[DD-r²SCANH with spin-orbit coupling] hexagonal BaPbHgF₆ (P6̄, hexagonal): difference between the lowest direct and fundamental band gaps (E_dir − Eg) in DD-r2SCANH = 0.22 eV
[DD-r²SCANH with spin-orbit coupling] orthorhombic As₂O₃ (Fdd2, orthorhombic): difference between the lowest direct and fundamental band gaps (E_dir − Eg) in DD-r2SCANH = 0.05 eV
[DD-r²SCANH with spin-orbit coupling] β-TeO₂: difference between the lowest direct and fundamental band gaps (E_dir − Eg) in DD-r2SCANH = 0.00 eV
[DD-r²SCANH] ScAl(OH)6 (Pc): difference between the lowest direct and fundamental band gaps (E_dir − Eg) in DD-r2SCANH = 0.02 eV
[DD-r²SCANH with spin-orbit coupling] orthorhombic ZnBeSiO₄ (I2₁2₁2₁, orthorhombic): difference between the lowest direct and fundamental band gaps (E_dir − Eg) in DD-r2SCANH = 0.02 eV
[DD-r²SCANH with spin-orbit coupling] Cs2PbBr2Cl4 (I4/mmm): difference between the lowest direct and fundamental band gaps (E_dir − Eg) in DD-r2SCANH = 0.00 eV
[DD-r²SCANH] orthorhombic AlP₃O₉ (Pnma, orthorhombic): difference between the lowest direct and fundamental band gaps (E_dir − Eg) in DD-r2SCANH = 0.10 eV
[DD-r²SCANH with spin-orbit coupling] rhombohedral SrPbLuTaO₆ (R3, rhombohedral): difference between the lowest direct and fundamental band gaps (E_dir − Eg) in DD-r2SCANH = 0.17 eV